With LAK on r2SCAN geometries, we obtain for a Ga atom (neighbours O at 1.81, 1.84 and 1.87 Å; nearest metal Ga at 2.87 Å; 1.84 Å from the defect) with the most spin in its sphere at an O vacancy (charge +1; the missing O was bonded to 1 In, 2 Ga and 1 Zn; nearest metals Ga at 1.8 Å, Zn at 2.1 Å, In at 2.3 Å, Ga at 2.3 Å and Ga at 3.4 Å) in InGaZnO4 with an amorphous structure (remark: a learned potential made the glass; it may ionize in a larger cell; this form is never the stable one in HSE06) a local s spin magnetization inside the PAW sphere of 0.086 electrons, a p-orbital spin population in the atom's PAW sphere of 0.082 electrons and a l = 2 spin population in the atom's PAW augmentation sphere of 0.007 electrons.